formula & space group & case & theory & remark & result \\
\hline
amorphous GeSe & - & one N2 molecule, at one cell's bottleneck, in a ring of 8 Ge and 7 Se atoms, centred 2.31 Å from the nearest atom of the undisturbed glass, closest contact N to Ge 2.74 Å & r2SCAN+rVV10 & not checked against measurements; a learned potential made the glass; bonds of the glass change; a lower path may be missing & activation energy for permeation, from the gas phase to the top of the easiest path through the glass 1.86 eV; E$_a$ for diffusion (highest transition state on the easiest route through the glass vs. the most stable site) 1.45 eV; ZPE-corrected minus uncorrected permeation barrier 0.04 eV \\
amorphous In2O3 & - & O atom (bonded to 4 In; 3.10 Å from the defect) at interstitial H (charge +1; as a hydroxyl; nearest metals In at 2.6 Å, In at 2.6 Å, In at 2.6 Å, In at 2.7 Å and In at 2.8 Å) & r²SCAN & such values missed their lab check; a learned potential made the glass & ¹⁷O quadrupole coupling C_Q (eQV_zz/h) -2.44 MHz; quadrupolar asymmetry parameter η$_Q$ 0.29 \\
B diffusion along the coincidence interface of Rh(111) with N-terminated wurtzite AlN(000-1) & - & matched at 4:3 surface cells, rotated by 30°, AlN strained by -0.1% and -0.1% & GGA-PBEsol & the same calculation in r2SCAN missed its lab check; an idealized interface & [-101] diffusion activation energy, migration plus any defect formation 1.23 eV; [1-21] diffusion activation energy, migration plus any defect formation 1.23 eV; activation energy difference relative to bulk diffusion, along the easiest direction -1.08 eV; segregation-corrected activation energy difference, Q$_{gb}$ + E$_{seg}$ − Q$_{bulk}$ (easiest direction) -1.33 eV \\
c-Si & - & platinum–sulfur defect pair (PtSi–SSi), in its lowest form at each charge & DD-r2SCAN & the spin is unsure & V$_{rel}$ (q = 0) -4.5 Å^3; slope of the defect formation energy versus biaxial strain in the (001) plane (tensile positive) for charge state 0 35 meV/%; minimum ∂E$_{form}$/∂ε over orientations, uniaxial tension along [110] with lateral relaxation, charge state 0 -15 meV/%; maximum ∂E$_{form}$/∂ε over orientations, uniaxial tension along [110] with lateral relaxation, charge state 0 48 meV/% \\
Ti$_2$CN & #141 & vanadium-for-titanium substitution, an ordered alloy & RPBE on r2SCAN geometries & not checked against measurements & dissolution energy of V with elemental bulk V and Ti as reference states 1.21 eV \\
gaseous AlHBr2 & - & name: dibromohydridoaluminium & G0W0@ωB97X-D3(BJ)//ωB97X-D3(BJ) & - & binding energy of the occupied level numbered 1 from the HOMO, degenerate sets counted once 11.0 eV \\
α-PbO2-type TiO2 with 1 Sb for Ti and 1 N for O in 16 formula units & - & lowest arrangement found, stress-free, space group P1 & r2SCAN+rVV10 & not checked against measurements; the α-PbO2-type cell's phonons weren't tested & smallest unit cell dimension 4.549 Å; length of the intermediate cell axis 4.908 Å; longest lattice parameter 5.512 Å; formula-unit volume 30.76 Å^3; maximum deviation of the atoms from their ideal crystallographic positions 0.14 Å \\
Ga$_2$O$_3$ & #167 & corundum-type structure, in tension along [2-1-10], other stresses relaxed & r²SCAN & past the first instability in r2SCAN & lowest normal-mode frequency of a small supercell at tensile strain ε = 11.6% (centre-of-mass translations omitted, negative for an unstable mode) 1.77 THz \\
cleavage of one Al–N(CH$_3$)$_2$ bond in adsorbed Al(N(CH$_3$)$_2$)3 to give Al(N(CH$_3$)$_2$)2* + N(CH$_3$)$_2$* on the mixed-terminated (Al/Sc) Al$_3$Sc(111) slab precovered by 5.4 I atoms per nm² & - & 2.03 nm² cell & RPBE//rev-vdW-DF2 & the surface itself rearranges; the reactant is unbound in this method, so this means little & forward barrier E$_a$,fwd, referenced to the adsorbed reactant 0.29 eV \\
amorphous oxide with a metal composition of In:Ga:Zn = 2:3:1 & - & O atom (bonded to 2 In and 1 Ga; 3.38 Å from the defect) at an O vacancy (charge +2; the missing O was bonded to 3 In and 1 Ga; nearest metals In at 2.4 Å, In at 2.4 Å, In at 2.5 Å, Ga at 2.6 Å and Ga at 2.6 Å) & r²SCAN & not checked against measurements; a learned potential made the glass; includes a lasting rearrangement of the glass; without the cell's charged background, about 0.2 eV higher per unit of positive charge; with the core hole its sign may differ & initial-state O 1s core-level shift (CLS) from the mean O binding energy in the defect-free film -0.42 eV; initial-state O 1s core-level shift (CLS) from the same atom's binding energy in the pristine structure -0.28 eV \\
Ti$_3$AlC(001)–amorphous HfO$_2$–Ti$_3$AlC(001) junction & - & Al atom (bonded to 1 N at 1.84 Å and 7 Ti at 2.79 to 3.17 Å; bonded to the added N; in the electrode's outer plane) at N on O's site (1.6 Å into the amorphous HfO2 from the electrode's outer plane) in a stack & PBEsol ΔSCF on r2SCAN geometries & atoms' shifts narrowly missed their lab check; one small model of the interface; the stack's own moments are left out & Al 2p BE (vs. E$_F$, calibrated to one measured line) 72.73 eV \\
reaction SiH3CH3* → CH3* + SiH3* on Si-terminated PtSi(011) (axes b < a < c) precovered with 15.8 Si per nm² & - & 1.58 nm² cell & harmonic transition-state theory on RPBE//rev-vdW-DF2 & the surface itself rearranges; the layer rearranges into a lower form than its reference; the search may have missed a lower arrangement of the layer & log₁₀(k_−1/s⁻¹), reverse step, per site with θ = 1 for each reacting adsorbate, T = 300 °C -14.4 \\
Co & P63/mmc & step along [-12-10] (that of faces tilted towards (0001)) on the (10-11) surface, unreconstructed, terrace ending in a close pair of planes, one layer high, from the vicinal (30-34) surface with terraces 14.5 Å wide, lowest-energy edge termination in PBEsol, whose least coordinated atom is Co with 7 neighbours, mean over the Co atoms with 9 neighbours within 2.92 Å & GGA-PBEsol & - & displacement Δz from the ideal bulk site along the outward normal of the vicinal surface -0.01 Å; average bond length change relative to bulk -0.5 %; occupied d-band center relative to the Fermi level -2.00 eV; on-site magnetic moment m 1.69 μ_B \\
clean GaN(10-10) & - & Si atom (bonded to 3 Cl and Si) of intact adsorbed Si2Cl6, coverage 1.01 per nm² & PBEsol ΔSCF on r2SCAN+rVV10 geometries & its lab check passed, but had no case like this; partly dissociated, with a bond stretched by over 18%; at best metastable, as a reacted form is lower & E$_B$(Si 2p3/2) (adsorbate-free surface E$_{vac}$ = 0, calibrated to one experimental line) 107.58 eV \\
Mo(110) with one threefold-site O atom per two top-layer Mo atoms (2×1 periodicity) & - & C atom (bonded to 3 H and N; one of 6 alike) of intact adsorbed ZrCp(NMe2)3, coverage 0.89 per nm² & RPBE ΔSCF on r2SCAN+rVV10 geometries & not checked against measurements; at best metastable, as a reacted form is lower & C 1s BE shift (adsorbate-free surface WF added, ref. C bonded to 3 H and N in ZrCp(NMe2)3 gas) -0.61 eV \\
O-vacancy–N complex near the interface of non-crystalline Al$_2$O$_3$ on ZnO(11-20) & - & 0.5 Å into the ZnO from interface 1 & HSE06 & one site in one model & net spin polarization N↑ − N↓ in charge state +1 0.00 μ_B; closest-neighbor bond length of the N atom, to O, charge state +1 1.582 Å; q$_{IAO}$(N), charge state +1 -0.97 e \\
a free-standing (-111) film of 6 cation layers cut from monoclinic (P21/c) ZrO2 & - & with 2 H2O taken up on each face, doped with 1 Ge for Zr per 44 Å² cell, dopants in the outermost cation layer & r2SCAN+rVV10 & this method missed its lab check & E$_{seg}$ of Ge from mid-film, negative = favorable -0.653 eV per Ge \\
antiparallel MgCl$_2$ (top)/PtS$_2$ (bottom) bilayer during a lateral shift from AbC AcB to AbC BaC stacking & - & sites lettered from the bottom, anions in capitals, strained to a common lattice & LDA & not checked against measurements & peak interlayer shear stress out of AbC AcB stacking 305 MPa \\
ordered AlSb$_{0.5}$As$_{0.5}$ & #115 & indium-for-aluminum substitution (InAl), an ordered alloy & HSE06 & - & shortest In–As bond length, q = 0 2.64 Å; In off-site displacement, q = 0 0.01 Å \\
near-interface Si vacancy, HfO$_2$/SiO$_2$ on (001) Si$_{0.75}$Ge$_{0.25}$ strained to the Si lattice & - & 3.1 Å into the Si0.75Ge0.25 from interface 1, the upper (001) face of Si0.75Ge0.25 against SiO2 & HSE06 & one site in one model; a metastable level; a nearby site is lower; a lower state of another sort isn't counted; this method missed its lab check & 0/-1 trap level above the Si$_{0.75}$Ge$_{0.25}$ valence band edge 0.34 eV \\
transition state for N diffusion into Si/Ti-terminated TiSi(210) & - & axes b < c < a, 1.0 N atoms/nm², between its most stable site on the surface and that up to 2.15 Å deep & rev-vdW-DF2 & - & lower transverse-mode frequency of nitrogen in the rigid-lattice approximation 394 cm⁻¹; vibrational wavenumber of N in the frozen host (upper of two modes normal to the path) 517 cm⁻¹ \\
Si3N4 on the polar faces of GaN & - & N atom (bonded to 2 H at 1.01 Å and 1 Si at 1.70 Å; bonded to the added H; 1.6 Å into the amorphous Si3N4 from the interface at the N face (000-1) of GaN) at interstitial H (charge +1; 1.9 Å into the amorphous Si3N4 from the interface at the N face (000-1) of GaN) in a stack & PBEsol ΔSCF on HSE06 geometries & atoms' shifts narrowly missed their lab check; one small model of the interface; includes this model's interface dipole & ΔE$_B$(N 1s) with respect to the mean E$_B$ inside the GaN without the defect 0.96 eV; nitrogen 1s chemical shift excluding final-state screening, referred to the average photoemission line inside the GaN without the defect -0.39 eV; core-hole screening term in the nitrogen 1s photoemission shift from the mean line inside the GaN before the defect is introduced 1.35 eV \\
vacant O site near the interface of SiO$_2$ on 4H-SiC (0001) and (000-1) & - & 3.5 Å into the amorphous SiO2 from interface 1, the Si face, (0001), of 4H-SiC against SiO2, total charge 0, reaction: Si-Si + a free H atom → Si• + H-Si, or a bridge of H & LC-ωPBE & one path at one site in one model; the products have a lower arrangement; not checked against measurements & E$_{TS}$ − E$_{FS}$ 2.15 eV \\
α-Ge & - & antimony–vacancy pair (E center) (SbGe–VGe), at the measured lattice, charge 0, spin 1/2, about Cs symmetry, nucleus: Ge with 4 Ge at 2.45 to 2.49 Å, 5.98 Å from the atom with the most spin, mean of 2 alike & HSE06 & - & Voronoi spin population of the atom 0.019 electrons; s-orbital spin population in the atom's PAW sphere 0.004 electrons; p contribution to the site's PAW-sphere spin magnetisation 0.009 electrons \\
NH2 adsorbed on Rh(211) precovered with 1.7 (Cp) per nm² & - & 1.78 nm² cell & optB88-vdW//rev-vdW-DF2 & the same calculation in rev-vdW-DF2 missed its lab check on clean surfaces; the search may have missed a lower arrangement of the layer; the clean surface's cell may differ in width & ΔE$_{ads}$ relative to the clean surface (positive = weaker adsorption) 0.08 eV \\
a-InGaZnO$_4$ at a low density of 4.75 g/cm³ & - & O atom (neighbours Zn at 1.84 Å (which has 3 O), Zn at 1.85 Å (4 O), Zn at 1.96 Å (4 O)), defect-free, quenched sample 6, 1 eV broadening, energy scale calibrated to ZnO's measured peak & r2SCAN with half a core hole & not checked against measurements; a learned potential made the glass & O K-edge XANES peak height (absolute cross section, peak 1 of 2) 0.98 Mb; maximum cross-section σ$_{max}$ of O K-edge absorption peak 2 of 2 0.81 Mb \\
α-cristobalite SiO$_2$(101) with a single-silanol density of 4.9 nm⁻² & - & band of the skeletal bend at CH bonded to two C and Hf (the 2nd highest in wavenumber of 3 such; 2 modes per cell) at the reacting site after the step O-H* + Hf(MeCp)2Me(OMe) → O-Hf(MeCp)2Me* + MeOH, 1.6 nm² cell & r2SCAN+rVV10 & the product may have lower forms & relative weight of the specified vibration in the band 68 % \\
Al vacancy near the SiO$_2$/Al$_{0.25}$Ga$_{0.75}$N interface, polar faces of Al$_{0.25}$Ga$_{0.75}$N & - & 3.9 Å into the Al0.25Ga0.75N from interface 2, the N face, (000-1), of Al0.25Ga0.75N against SiO2, at a site bonded to 4 N, Fermi level at the VBM of Al0.25Ga0.75N, against fcc Al & r²SCAN & one site in one model; not checked against measurements & formation energy of the defect with charge q = 0 9.25 eV; formation energy of the defect with charge q = -1 10.51 eV \\
amorphous ternary oxide containing indium and gallium in a mole ratio of 1 to 5 & - & O atom (bonded to 1 In and 2 Ga; to 1 In and 3 Ga without the defect; 2.86 Å from the defect) at interstitial H (charge +1; as a hydroxyl; nearest metals Ga at 2.3 Å, Ga at 2.5 Å, Ga at 2.7 Å, In at 2.9 Å and In at 3.1 Å) & LAK on r2SCAN geometries & such values missed their lab check; a learned potential made the glass & ¹⁷O quadrupole coupling C_Q (eQV_zz/h) 4.79 MHz \\
α-AlF3(01-12) at its sixfold site & - & reaction Al* + 3 F* + SiI4(g) → Al vacancy + AlF2I(g) + SiFI3(g) at a top Al atom (originally bonded to 6 F), 1.92 nm² cell & rev-vdW-DF2//r2SCAN+rVV10 & r2SCAN+rVV10 missed its lab check on which materials etch & ΔE$_{rxn}$ per atom removed (overall reaction) 4.66 eV \\
amorphous GeS2 & - & one CO molecule, at one cell's bottleneck, centred 2.52 Å from the nearest atom of the undisturbed glass, closest contact C to S 2.91 Å & transition-state theory on r2SCAN+rVV10 & not checked against measurements; a learned potential made the glass; one of the path's saddles is unconfirmed, so the barrier may be too low; uncertain by an order of magnitude or more; a real film may be far more permeable & log10 of that cell's dilute-gas permeability in mol/(m s Pa) at 25 °C -22.3; log10 of that cell's dilute-gas permeability in mol/(m s Pa) at 200 °C -19.6; log10 of that cell's dilute-gas permeability in mol/(m s Pa) at 400 °C -18.1 \\
C2H4 adsorbed on a free monolayer of WSe2 & - & coverage 0.66 per nm², intact & RPBE-D3//r2SCAN+rVV10 & not checked against measurements & adsorption energy (negative if bound) -0.24 eV \\